| compound | symmetry | theory | result |
|---|---|---|---|
| WSb2S | C2/m | r2SCAN | mean Bader charge (W) 0.94 e; mean Bader charge (Sb) -0.06 e; mean Bader charge (S) -0.82 e |
| InAlSb2 | I-42d | r2SCAN+rVV10 | electrons per atom (filled shells, Sb 5p) 3.6; band centre from the valence band top (filled shells, Sb 5p) -2.54 eV |